Compound & System & Functional & Remark & Log10 of the uptake rate on Ru(0001) over that on hydroxylated Si3N4 (150 °C) & Log10 of the uptake rate on Ru(0001) over that on hydroxylated Si3N4 (250 °C) & Log10 of the uptake rate on Ru(0001) over that on hydroxylated Si3N4 (350 °C) \\
\hline
clean (0001) face of ruthenium versus the (0001) face of β-Si3N4 carrying 6.0 OH and 6.0 NH groups per square nanometer & initial uptake of bis(2,4-dimethylpentadienyl)ruthenium with no inhibitor, gas-phase precursor at a pressure of 10 Pa & transition-state theory on r2SCAN+rVV10 (no better than guessing on published processes) & this method missed its lab check on sticking probabilities; first steps on ideal surfaces, not a film's selectivity; the slab has a lower form; this approach missed its lab check on selectivity; uptake on Ru(0001) may be too high; uptake on hydroxylated Si3N4 may be too low & 9.6 & 7.6 & 7.0 \\